First-principles data

- baddeleyite-type hafnia, Hf-site Rh, charge +1, spin 1, about C1 symmetry, nucleus: O with 1 Rh at 1.90 Å and 2 Hf at 2.09 to 2.17 Å, 1.9 Å from the atom with the most spin: DD-PBE0 on HSE06 geometries a_iso(¹⁷O) -6.30 MHz, anisotropic ¹⁷O hyperfine coupling constant b (A∥ = a + 2b) -11.6 MHz, ¹⁷O quadrupolar coupling constant C_Q -6.44 MHz, spin density integrated over the atom's Voronoi cell 0.125 electrons
- α-aluminum oxide [R-3c], O-site C paired with Al-site Ge, charge 0, spin 1/2, about C1 symmetry, nucleus: O with 1 Ge at 1.89 Å and 3 Al at 1.89 to 1.97 Å, 2.92 Å from the atom with the most spin: PBEsol on HSE06 geometries a_iso(¹⁷O) -8.05 MHz, anisotropic ¹⁷O hyperfine coupling constant b (A∥ = a + 2b) -3.04 MHz, ¹⁷O quadrupolar coupling constant C_Q -3.39 MHz, spin density integrated over the atom's Voronoi cell 0.018 electrons